We ran DD-r2SCAN on a H_i-Zr_Si pair in alpha-quartz silicon dioxide (total magnetic moment 1 μB for q = 0 and 0 μB for q = -1, metastable configuration at q = -1) (remark: one charge is never the lowest (negative U); such values missed their lab check) and found that its vertical photoluminescence energy for electron capture at charge 0 is 0.09 eV, its vertical absorption energy for exciting an electron from the defect at charge -1 to the conduction band is 6.45 eV, its vertical emission energy for radiative capture of a hole by the defect in charge state -1 is 4.14 eV and its vertical photoionisation energy for hole release from charge state 0 is 10.49 eV. When an Y_Ge center in tetragonal germanium oxide (total spin moment of 1 μB in the 0 charge state and 0 μB in the -1 charge state) is calculated with DFT-HSE06 (remark: such energies were too low in their lab check), the vertical photoluminescence energy for electron capture at charge 0 is 2.09 eV and the vertical photoionisation energy for hole release from charge state 0 is 1.68 eV. When a C_i-P_C pair in 4H-carborundum (at a hexagonal (h) C lattice site, total spin moment 1 μB in the 0 charge state and 0 μB in the -1 charge state) is calculated with DFT-HSE06 (remark: such energies were too low in their lab check), the vertical photoluminescence energy for electron capture at charge 0 is 0.46 eV, the vertical absorption energy for exciting an electron from the defect at charge -1 to the conduction band is 1.25 eV, the vertical emission energy for radiative capture of a hole by the defect in charge state -1 is 1.89 eV and the vertical photoionisation energy for hole release from charge state 0 is 2.68 eV. When a H_i-B_C pair in cubic diamond (carbon) (total spin moment of 1 μB in the -1 charge state and 0 μB in the -2 charge state) is calculated with HISS (remark: the pair isn't bound at some charges; such values missed their lab check), the vertical photoluminescence energy for electron capture at charge -1 is 0.24 eV, the vertical absorption energy for exciting an electron from the defect at charge -2 to the conduction band is 0.62 eV, the vertical emission energy for radiative capture of a hole by the defect in charge state -2 is 5.40 eV and the vertical photoionisation energy for hole release from charge state -1 is 5.78 eV. When a Sb_N center in AlN (aluminium nitride) (total spin moment of 0 μB in the +6 charge state and 1 μB in the +5 charge state) is calculated with HISS (remark: one charge is never the lowest (negative U); an unsure charge correction; such values missed their lab check), the vertical photoluminescence energy for electron capture at charge +6 is 4.04 eV, the vertical absorption energy for exciting an electron from the defect at charge +5 to the conduction band is 6.42 eV, the vertical emission energy for radiative capture of a hole by the defect in charge state +5 is 0.20 eV and the vertical photoionisation energy for hole release from charge state +6 is 2.58 eV. We ran DFT-HSE06 on a N_i center in corundum (aluminium oxide) (total spin moment of 0 μB in the +3 charge state and 1 μB in the +2 charge state) (remark: the same atoms are lower as another defect; such energies were too low in their lab check) and found that its vertical photoluminescence energy for electron capture at charge +3 is 0.99 eV and its vertical photoionisation energy for hole release from charge state +3 is 7.13 eV. When a H_i-In_Ga pair in GaN (gallium(III) nitride) (total magnetic moment 1 μB for q = 0 and 0 μB for q = -1, metastable configuration at q = 0) is calculated with HISS (remark: one charge is never the lowest (negative U); the pair isn't bound at some charges; such values missed their lab check), the vertical photoluminescence energy for electron capture at charge 0 is 0.64 eV, the vertical absorption energy for exciting an electron from the defect at charge -1 to the conduction band is 2.68 eV, the vertical emission energy for radiative capture of a hole by the defect in charge state -1 is 1.38 eV and the vertical photoionisation energy for hole release from charge state 0 is 3.42 eV. When a C_O center in monoclinic zirconium oxide (on O bonded to 4 Zr at 2.21 Å on average, magnetization 1 μB per cell at charge +1 and 0 μB per cell at charge 0, not the lowest-energy form at charge +1) is calculated with HISS (remark: one charge is never the lowest (negative U); such values missed their lab check), the vertical photoluminescence energy for electron capture at charge +1 is 1.38 eV and the vertical absorption energy for exciting an electron from the defect at charge 0 to the conduction band is 3.85 eV. When a C_Si-C_Si pair in beta-trisilicon tetranitride (total magnetic moment 1 μB for q = -1 and 0 μB for q = -2, metastable configuration at q = -2) is calculated with HISS (remark: one charge is never the lowest (negative U); such values missed their lab check), the vertical photoluminescence energy for electron capture at charge -1 is 0.55 eV, the vertical absorption energy for exciting an electron from the defect at charge -2 to the conduction band is 2.56 eV, the vertical emission energy for radiative capture of a hole by the defect in charge state -2 is 4.07 eV and the vertical photoionisation energy for hole release from charge state -1 is 6.08 eV. We ran HISS on Sb on Si's site next to interstitial Si in diamond cubic Si (space group Fd-3m) (net spin 0 μB at charge +1 and 1 μB at charge 0, in a metastable form at charge +1) (remark: it has rearranged away from the named sites; such values missed their lab check) and found that its vertical photoluminescence energy for electron capture at charge +1 is 1.07 eV, its vertical absorption energy for exciting an electron from the defect at charge 0 to the conduction band is 1.16 eV, its vertical emission energy for radiative capture of a hole by the defect in charge state 0 is 0.26 eV and its vertical photoionisation energy for hole release from charge state +1 is 0.35 eV. We ran DFT-HSE06 on Sc on Hf's site next to a vacancy of O in HfZrO4 (space group Pc) (on the O site with 2 Hf + 1 Zr neighbours at a mean 2.11 Å, net spin 1 μB at charge 0 and 0 μB at charge -1, in a metastable form at charge -1) (remark: the host also self-traps holes; such energies were too low in their lab check) and found that its vertical emission energy for radiative capture of a hole by the defect in charge state -1 is 3.55 eV and its vertical photoionisation energy for hole release from charge state 0 is 5.31 eV. When a P_Si center in sinoite (disilicon dinitride oxide) (total spin moment of 1 μB in the 0 charge state and 0 μB in the -1 charge state) is calculated with HISS (remark: one charge is never the lowest (negative U); it has rearranged away from the named sites; such values missed their lab check), the vertical photoluminescence energy for electron capture at charge 0 is 0.19 eV, the vertical absorption energy for exciting an electron from the defect at charge -1 to the conduction band is 5.67 eV, the vertical emission energy for radiative capture of a hole by the defect in charge state -1 is 1.76 eV and the vertical photoionisation energy for hole release from charge state 0 is 7.24 eV.